Calculated properties

- single Ir adatom on Si(100)-(2×1), with one NH2 and one H on each dimer, and every NH2 on the same side of the row, reactive adsorption included: r²SCAN+rVV10 (remark: this method missed its lab check; an atom lies within the surface; it reacts with the surface, and a lower structure may well be missing) binding energy against the free atom (positive if bound) 6.15 eV